Calculated properties

| formula | symmetry | method | volume [A^3/atom] |
|---|---|---|---|
| CsTaOBrCl<sub>3</sub> | No. 1 | PET-OMAD-S (machine-learned potential) | 28.5 |